DFT results

[r2SCAN+rVV10] Si(100)-2×1 saturated with one NH₂ and one H per dimer (NH₂ groups aligned on one side of the row), band of the twist of CH2 bonded to C and N (mixed with the wag of CH2 bonded to C and N; 3 modes per cell) at the reacting site after the step N-H* + Hf(NEtMe)4 → N-Hf(NEtMe)3* + HNEtMe, in-plane cell area of 1.2 nm² (remark: not checked against measurements; the product may have lower forms): integrated IR absorption intensity per cell, polarised along the surface normal = 3.8 km/mol
[r2SCAN+rVV10 on rev-vdW-DF2 geometries] clean (001) surface of monoclinic HfO₂, ordered monolayer of the carboxylic acid C7HF5O2 (R-COOH → RCOO* + H*, R = pentafluorophenyl, H* on a surface anion), 1.9 molecules/nm², 1 per cell (remark: this kind of calculation missed its lab check; such changes were mostly too negative; the surface may rebuild to a lower form; the reference surface relaxed to a lower form): coating-induced work function change Δφ from the vacuum level shift under flat-band conditions = -0.97 eV
[PBEsol on r2SCAN+rVV10 geometries] polar o-phase (Pca21) Hf₀.₅Zr₀.₅O₂ (111) layer between two grounded Ir (111) contacts, 6 cation planes thick, ordered alloy, fcc Ir strained to fit the film, abrupt single-domain model, polarization counted from cubic fluorite, with 1/2 F added for each outermost cation at its top interface, at the top electrode (remark: the same calculation in r2SCAN+rVV10 missed its lab check; includes any change in the interface's bonding): change in the interfacial barrier E_C − E_F on ferroelectric switching (P away from minus toward the electrode) = -0.10 eV
[ωB97M-V//ωB97X-D3(BJ)] gas-phase reaction B(CH₃)(NH₂)₂ + NH₃ → B(NH₂)₃ + CH₄: Δ_rH(298 K) = -72.8 kJ/mol, reaction Gibbs free energy (T = 100 °C, p = 1 bar) = -73.8 kJ/mol, reaction Gibbs free energy (T = 200 °C, p = 1 bar) = -73.9 kJ/mol, reaction Gibbs free energy (T = 300 °C, p = 1 bar) = -74.0 kJ/mol, reaction Gibbs free energy (T = 400 °C, p = 1 bar) = -74.0 kJ/mol
[r2SCAN on HSE06 geometries] m-ZrO₂, substitutional Hg on the Zr site (Hg(Zr)), charge -1, spin 1/2, about C1 symmetry, nucleus: Zr with 7 O at 2.01 to 2.33 Å, 4.67 Å from the atom with the most spin (remark: this charge is never the stable one): C_Q(⁹¹Zr) = 21.2 MHz, N↑ − N↓ in the atom's Voronoi cell = 0.004 electrons
[ωB97X-D3(BJ)] Si(CH₂CH₃)(CH₃)₃ + Zn(C₂H₅)₂ → Si(CH₂CH₃)₂(CH₃)₂ + Zn(C₂H₅)(CH₃) (gas-phase ligand exchange): length of the reacting Si–C bond in the first reactant = 1.87 angstrom, Mayer bond order of the reacting Si-C bond in the first reactant = 1.13, Hirshfeld charge of Si in the first reactant = 0.38 e, internuclear distance of the reacting Zn–C bond in the second reactant = 1.96 angstrom, Zn-C Mayer BO (reacting bond, reactant 2) = 0.97, q_Hirshfeld(Zn) in reactant 2 = 0.48 e
[TASK] O monovacancy near the interface of SnO(001) capped with amorphous Al₂O₃, within a-Al₂O₃, 0.8 Å beyond interface 2, first shell of 2 Al (remark: one site in one model; shallow levels aren't counted): stable charge state across the SnO band gap = 0.00 e
[optB86b-vdW on r2SCAN geometries] ScAl (space group Pm-3m), Pt on Al's site (remark: not checked against measurements): solution energy of Pt relative to bulk Pt and bulk Al = -1.27 eV
[DFT (r2SCAN)] a-InGaZnO₄ at a low density of 5.24 g/cm³, Zn atom (bonded to 4 O; to 5 O without the defect; 2.55 Å from the defect) at an O vacancy with one H 4.2 Å away (charge -1; as H on metal; the missing O was bonded to 2 In and 1 Zn; the metals nearest to the vacant site are In at 1.6 Å, In at 1.8 Å, Zn at 2.2 Å, Zn at 2.6 Å and In at 3.4 Å) (remark: such values missed their lab check; a learned potential made the glass; metals trap two of the electrons, and in HSE06 such forms are almost never as stable as charge +1): ⁶⁷Zn quadrupolar coupling constant C_Q = -21.0 MHz, quadrupolar asymmetry = 0.39
[harmonic transition-state theory on rev-vdW-DF2] elementary step CHCHCHCHCHCHO* + * → CHCHCCHCHCHO* + H* on Rh(100) (remark: this method missed its lab check on barriers): log10 of the forward rate constant in s⁻¹ at 200 °C = 9.1, log10 of the forward rate constant in s⁻¹ at 300 °C = 9.8, log10 of the forward rate constant in s⁻¹ at 400 °C = 10.3, log₁₀(k_−1/s⁻¹), reverse step, per site with θ = 1 for each reacting adsorbate, T = 300 °C = 6.7
[DFT (r2SCAN)] amorphous In-Ga-Zn oxide (In:Ga:Zn = 10:1:1), O atom (bonded to 3 In and 1 Zn; 3.31 Å from the defect) at an O vacancy (charge 0; the missing O was bonded to 4 In; nearest metals In at 1.7 Å, In at 2.0 Å, In at 2.5 Å, In at 2.9 Å and Zn at 3.7 Å) (remark: such values missed their lab check; a learned potential made the glass): ¹⁷O quadrupole coupling C_Q (eQV_zz/h) = -1.56 MHz, quadrupolar asymmetry = 0.46
[r2SCAN+rVV10//rev-vdW-DF2] Al(CH₃)₂Cl* → Al(CH₃)₂* + Cl* on Al/Ni-terminated NiAl(110) with 3.0 Me-amd per nm², 1.64 nm² cell, Me-amd: N,N'-dimethylacetamidinate (remark: the same calculation in rev-vdW-DF2 missed its lab check on clean surfaces' barriers; it binds differently on the clean surface; the clean surface's cell may differ in width): transition-state destabilisation relative to the clean surface, both energies referenced to the gas (positive = less stable) = 1.35 eV
[LAK on r2SCAN geometries] amorphous oxide of In and Ga in the atomic ratio 2:1, O atom (bonded to 4 In; 3.51 Å from the defect) at an O vacancy (charge 0; the missing O was bonded to 2 In and 1 Ga; nearest metals In at 1.6 Å, Ga at 1.7 Å, In at 2.6 Å, In at 3.3 Å and In at 3.6 Å) (remark: such values missed their lab check; a learned potential made the glass): ¹⁷O quadrupole coupling C_Q (eQV_zz/h) = -1.73 MHz
[r2SCAN ΔSCF] amorphous oxide of In and Zn in the atomic ratio 5:1, hydroxyl's O at an O vacancy holding two H (charge +2) (remark: a learned potential made the glass; without the cell's charged background, about 0.2 eV higher per unit of positive charge; some sites include a lasting rearrangement of the glass): site-averaged O 1s CLS (7 sites, site BE minus mean O BE in the defect-free film) = 1.55 eV, lowest O 1s core-level shift among 7 sites, relative to the mean O 1s binding energy of the defect-free film = 1.23 eV, O 1s BE shift vs. the defect-free film's O mean (highest of 7 sites) = 1.85 eV
[RPBE on rescaled rev-vdW-DF2 geometries] subsurface Cl migration toward the (0001) surface of Ti, 1.9 Cl atoms/nm², from the lowest-energy site at a depth of 2.15–4.3 Å to the lowest-energy site within 2.15 Å below the surface (remark: not checked against measurements; magnetic, but relaxed without spin; a whole plane shifted sideways, so it may depend on the slab's size; not the effective barrier, as the route passes a lower minimum that would trap the atom): E_TS − E_IS without zero-point energy = 1.69 eV
[HSE06-D3//r2SCAN+rVV10] SiMe3(NMe2) adsorbed on GaAs(100)-(2×2), ending in As dimers with one H each, coverage 0.78 per nm², reacted: SiC5H16N (with H from the surface, unbound) (remark: not checked against measurements; other products may be lower): reactive adsorption energy relative to the gas-phase molecule (negative = exothermic) = -0.94 eV